## a free-standing (001) film of 6 cation layers cut from polar orthorhombic (Pca21) HfO2, polar axis c, 1×2 cell, with 2 × (OH⁻ added on the positive face and H⁺ added on the negative face), doped with 1 Al for Hf and 1 F for O per 52 Å² cell, dopants in the middle layers
one-shot HSE06 on r2SCAN+rVV10 orbitals and geometries results
remark: not checked against measurements
solution energy (taking up corundum and HF and giving off monoclinic HfO2 and H2O): 0.033 eV per Al